Calculated properties

## In<sub>3</sub>Se<sub>4</sub> (P-43m), P incorporated on the Se sublattice, 1 out of 16
DFT-HSE06 results
electronic DOS in a window of about ±0.4 eV centered on the Fermi energy: 0.245 states/eV per atom

## stannite-type Cu<sub>2</sub>ZnGeSe<sub>4</sub>, Co incorporated on the Ge sublattice, 1 out of 4
DFT-r2SCAN results
lattice parameter a: 5.558 Å
lattice constant c: 11.18 Å
average of the 4 shortest interatomic distances from the doping site: 2.355 Å
atomic volume change ΔΩ/Ω<sub>0</sub>: -0.879 %

## Ca3MgIn4 (P4/mmm), (110) surface, 13.1 Å film
DFT-r2SCAN results
remark: doubtful: the cell's symmetry or starting geometry may have kept it from a lower structure
electronic DOS in a window of about ±0.2 eV centered on the Fermi energy: 0.381 states/eV per atom

## BaOsCoO<sub>6</sub> (P312), (11-20) surface plane, d<sub>slab</sub> = 7.6 Å
DFT-PBEsol results
maximum site-projected spin moment: 2.249 μB

## CaMg<sub>2</sub>Cu<sub>2</sub> (I4/mmm), Zn incorporated on the Cu sublattice, 1 out of 10
mBEEF results
remark: doubtful: it includes the strain energy of another functional's geometry
ΔE<sub>sub</sub>: -0.14 eV

## infinite-layer LaNiO<sub>2</sub>, Ba incorporated on the La sublattice, 1 out of 8
DFT-r2SCAN results
remark: doubtful
total spin magnetic moment of the cell: 6.596 μB
maximum site-projected spin moment: 0.827 μB

## CdSn6ZnO8 (Pm), neutral Sn vacancy (site 2 of 6), 32-atom cell, from the pure elements
DFT (LDA) results
remark: doubtful: it includes the strain energy of another functional's geometry
energy of formation: 1.85 eV

## ordered Ga<sub>0.5</sub>Al<sub>0.5</sub>N (Pna2<sub>1</sub>), (010) surface plane, d<sub>slab</sub> = 9.4 Å
DFT-r2SCAN results
calculated bandgap: 2.87 eV

## Ba<sub>3</sub>LaAg<sub>4</sub> (P4/mmm), neutral Ba-on-La antisite, calculated in a cell of 32 atoms
DFT-r2SCAN results
average outward displacement of the defect's nearest neighbors: 0.176 Å
maximum host-atom displacement: 0.176 Å

## Ca<sub>3</sub>V<sub>2</sub>O<sub>8</sub> (C2/m), Hf incorporated on the vanadium sublattice, 1 out of 8
r2SCAN+D3(BJ)-ATM results
total spin magnetic moment of the cell: 1 μB
maximum site-projected spin moment: 0.722 μB

## pyrochlore Lu<sub>2</sub>Ir<sub>2</sub>O<sub>7</sub>, neutral Lu-on-Ir antisite, 44-atom simulation cell, with respect to the elemental phases
MACE-MPA-0 (machine-learned potential) results
energy of formation: -7.07 eV

## In<sub>2</sub>Au<sub>2</sub>Sn (P-3m1), (10-11) surface plane, d<sub>slab</sub> = 10.1 Å
rev-vdW-DF2 results
electronic DOS in a window of about ±0.2 eV centered on the Fermi energy: 0.445 states/eV per atom

## Ta<sub>5</sub>Ga<sub>2</sub>C<sub>3</sub> (R-3m), Cl incorporated on the C sublattice (site 2 of 2), dopant: Cl, 11.1%
DFT-r2SCAN results
lattice parameter a: 3.150 Å
lattice constant c: 48.85 Å
average of the 6 shortest interatomic distances from the doping site: 2.487 Å
atomic volume change ΔΩ/Ω<sub>0</sub>: 3.439 %

## Zr<sub>3</sub>Se<sub>4</sub> (C2/m), (001) surface plane, d<sub>slab</sub> = 11.8 Å
DFT-HSE06 results
remark: doubtful: it includes the strain energy of another functional's geometry
surface energy per unit area: 1.17 J/m²

## 2H-SnS2 (P-3m1), sheet, 5 layers
rev-vdW-DF2 results
electron affinity: 5.50 eV
expt.: SnS2 (P-3m1): electron affinity 4.24 eV

## BeZnS<sub>2</sub> (Pna2<sub>1</sub>), (100) surface plane, d<sub>slab</sub> = 15.5 Å
HISS results
calculated bandgap: 4.86 eV

## ScPdSi (P-6m2)
DFT-PBEsol results
electronic DOS in a window of about ±0.2 eV centered on the Fermi energy: 0.409 states/eV per atom
G<sub>VRH</sub>: 63.01 GPa
Young's modulus E in the Hill approximation: 163.4 GPa
elastic constant C<sub>11</sub>: 266.0 GPa
elastic constant C<sub>12</sub>: 118.7 GPa
elastic constant C<sub>13</sub>: 88.07 GPa

## BeZnSiGeAs<sub>4</sub> (I-4)
DFT-r2SCAN results
effective mass of electrons: 0.32 mₑ

## Sc<sub>6</sub>NbO<sub>12</sub> (R-3), neutral O vacancy (3-fold site), 38-atom simulation cell, with respect to the elemental phases
DFT-r2SCAN results
energy of formation: -1.10 eV

## YGaSe<sub>2</sub> (R-3m)
B3LYP results
calculated max. energy gap near E<sub>F</sub>: 1.650 eV
calculated HOMO-LUMO gap: 1.650 eV

## NbMoSe<sub>2</sub>Te<sub>2</sub> (P-6m2), neutral Mo-on-Te antisite, 24-atom simulation cell, with respect to the elemental phases
rev-vdW-DF2 results
energy of formation: 3.38 eV

## Cu<sub>2</sub>SnCl<sub>6</sub> (R3), I incorporated on the Cl sublattice (site 2 of 2), 1 out of 24
HSE06+D3(BJ) results
remark: doubtful
calculated max. energy gap near E<sub>F</sub>: 2.275 eV

## Ti<sub>2</sub>WGa<sub>2</sub> (P4/mbm)
DFT-PBEsol results
enthalpy of formation: -0.32 eV/atom

## Sr<sub>2</sub>CuNiGeSi (Pmm2)
LAK results
electronic DOS in a window of about ±0.4 eV centered on the Fermi energy: 0.543 states/eV per atom

## ZnHfN<sub>2</sub> (R-3m), (11-20) surface plane, d<sub>slab</sub> = 5.0 Å
DFT-HSE06 results
average distance from each atom to its closest neighbor: 1.889 Å
vertical distance between the film's topmost and bottommost nuclei: 3.503 Å
shortest interatomic distance: 1.816 Å

## rock-salt ScAs (Fm-3m), (001) surface plane, d<sub>slab</sub> = 13.5 Å
SOGGA results
surface energy per unit area: 0.84 J/m²

## SnGe<sub>2</sub> (I4<sub>1</sub>/amd), (101) surface plane, d<sub>slab</sub> = 8.2 Å, hydrogen termination
DFT (LDA) results
surface energy referenced to the bulk and molecular H<sub>2</sub>: 0.215 J/m²

## Fe<sub>2</sub>Ir (Cmcm), (001) surface plane, d<sub>slab</sub> = 6.0 Å
DFT-PBEsol results
remark: not the ground state; doubtful
average distance from each atom to its closest neighbor: 2.524 Å
vertical distance between the film's topmost and bottommost nuclei: 4.234 Å
shortest interatomic distance: 2.501 Å

## Ca4Al3Si (Pmm2), As substituting for Si, 1 in 4
DFT (LDA) results
remark: doubtful: it includes the strain energy of another functional's geometry
ΔE<sub>sub</sub>: -1.24 eV

## CuBC4N4 (P-43m), Ti substituting for Cu, 1 in 4
WC results
total spin magnetic moment of the cell: 0.999 μB
maximum site-projected spin moment: 0.568 μB

## PtPd3 (I4/mmm)
r2SCAN+SOC results
average volume per atom: 15.0 Å³/atom

## Zr<sub>2</sub>TaSiC<sub>4</sub> (P3m1)
PET-MAD-S 1.6 (machine-learned potential) results
G<sub>VRH</sub>: 74.27 GPa
Young's modulus E in the Hill approximation: 194.7 GPa
elastic constant C<sub>11</sub>: 276.8 GPa
elastic constant C<sub>12</sub>: 102.1 GPa
elastic constant C<sub>13</sub>: 117.0 GPa
elastic constant C<sub>33</sub>: 321.5 GPa